Calculated properties

When InAl3P2As2 (Pmm2) (+3% biaxial strain in the (010) plane) is calculated with PBE, the mean atomic volume is 24.5 Å3/atom. In experiments on GaP (F-43m), the Poisson's ratio is 0.31 (single crystal), the Knoop hardness is 964 kgf/mm², or 9.45 GPa (zincblende), the longitudinal speed of sound is 6.32 km/s (298 K), the transverse speed of sound is 3.75 km/s and the Debye temperature is 450 K (zincblende). When zinc-blende GaP (F-43m) is calculated with rSCAN, the polycrystalline Poisson's ratio ν (Hill average) is 0.245, the empirically predicted hardness H_V is 8.515 GPa, the isotropic aggregate V_P is 6.406 km/s, the transverse elastic wave velocity in the polycrystal is 3.722 km/s and the Debye temperature from elastic constants is 449.0 K. When the lead cobalt cadmium oxide Pb2CoCdO4 (P4/mmm) is calculated with PBE (remark: doubtful: it includes the strain energy of another functional's geometry), the formation energy from the elements is -0.78 eV per atom. We ran LDA on Al1 Ga5 N5 P1 (P3m1) and found that its mean atomic volume is 12.5 Å3/atom.